Calculated properties

[HISS] cubic Zr6In2N (Fm-3m): DOS within ~0.2 eV of E_F = 0.860 states/eV per atom
[SOGGA] tetragonal Ta2Ge (I4/mmm), on the lattice of Ta2Sn: DOS within ~0.2 eV of E_F = 0.486 states/eV per atom, average v_F = 5.141 10⁵ m/s